Calculated properties

* P-4m2 Si3Ge with 3.8×10²⁰ Sb atoms/cm³ occupying 3.12% of the Ge positions, non-SOC calculation, ordered alloy host at its undoped r2SCAN lattice constants, periodic neutral impurity array: LAK on r²SCAN geometries (remark: not checked against measurements) energy of the conduction valley at 0.33 of the way from Γ to Z relative to the band edge (undoped host) 0.156 eV, change on doping in the energy of the conduction valley at 0.33 of the way from Γ to Z relative to the band edge 0.036 eV